r²SCAN predicts that the Σ3 (111)[1-10] symmetric tilt grain boundary in rock-salt MgO has a minimum Mg-Mg distance of 2.55 Å, a d_min(Mg-O) of 2.10 Å and a minimum O-O distance of 2.97 Å.